According to r²SCAN+rVV10, an iron dopant on a bismuth site (FeBi) in rhombohedral bismuth triselenide in R$\bar{3}$m has a net atomic charge of Fe from Bader analysis, defect charge state 0 of 1.16 e and a net atomic charge of Fe from Bader analysis, defect charge state -1 of 1.01 e.